First-principles data

compound & system & method & remark & result \\
\hline
the reaction NH3* + Cl* → NH2* + HCl* on Al/Cu-terminated η2-CuAl(001) (axes b < c < a) & - & rev-vdW-DF2 & - & length of the breaking N-H bond in the transition state 2.01 Å; r(H···Cl) of the newly forming bond in the transition structure 1.33 Å; ν_imag of the transition state (magnitude, slab frozen) 135 cm-1; Q_ads^TS (Bader, net) -0.88 e; zero-point energy contribution to the forward activation barrier -0.14 eV \\
the reaction N2H4* → NH2NH* + H* on Mo(321) precovered with 10.8 F per nm² & 1.11 nm² cell & rev-vdW-DF2 & - & length of the breaking N-H bond in the transition state 1.33 Å; ν_imag of the transition state (magnitude, slab frozen) 1125 cm-1; Q_ads^TS (Bader, net) -0.15 e; zero-point energy contribution to the forward activation barrier -0.16 eV \\
reaction NH3* → NH2* + H* on Ru(10-15) precovered with 1.2 DMPD per nm² & 1.69 nm² cell, dmpd: 2,4-dimethylpentadienyl & rev-vdW-DF2 & - & length of the breaking N-H bond in the transition state 1.42 Å; ν_imag of the transition state (magnitude, slab frozen) 1206 cm-1; Q_ads^TS (Bader, net) -0.21 e; zero-point energy contribution to the forward activation barrier -0.21 eV \\
the reaction Mo(NH3)(CO)4* → Mo(NH2)(CO)4* + H* on Mo/N-terminated β-Mo2N(001) & - & rev-vdW-DF2 & - & length of the breaking N-H bond in the transition state 1.37 Å; ν_imag of the transition state (magnitude, slab frozen) 1241 cm-1; Q_ads^TS (Bader, net) -1.70 e; zero-point energy contribution to the forward activation barrier -0.16 eV \\
reaction NH* → H* + N* on Al/Ni-terminated NiAl(110) precovered with 7.5 Al(CH3) per nm² & 0.94 nm² cell & rev-vdW-DF2 & the barrier may be too high, as the path starts above the reactants' lowest state; the surface itself rearranges; the layer rearranges into a higher form than its reference, and a lower one may exist & length of the breaking N-H bond in the transition state 1.62 Å; ν_imag of the transition state (magnitude, slab frozen) 1023 cm-1; Q_ads^TS (Bader, net) -1.67 e; zero-point energy contribution to the forward activation barrier -0.18 eV \\